First-principles data

At the RPBE on rescaled r2SCAN geometries level, an excess hydrogen atom in a-Ti42Si8N50 (in one cell, at the highest saddle of the easiest endless path, with nearby atoms N 1.24, Ti 1.89, Ti 1.91, Ti 1.95 Å away, without zero-point energy) (remark: not checked against measurements; for H in metallic glasses such barriers are mostly above the measured ones; a learned potential made the glass) shows an activation energy Q_p for permeation from gaseous H2 on a per-atom basis of 1.47 eV and a diffusion energy barrier of 1.56 eV.
At the HISS level, an O vacancy near the interface of Hf0.5Zr0.5O2/SiO2 on the (001) surface of Si (3.7 Å into the amorphous Hf0.5Zr0.5O2 from interface 3, the second interface of SiO2 with Hf0.5Zr0.5O2, at a site bonded to 2 Hf + 1 Zr) (remark: one site in one model; shallow levels aren't counted; a lower structure may be missing) shows a stable charge state at the Si VBM of 2 e and an equilibrium charge state at E_F = E_C in Si of 0.00 e.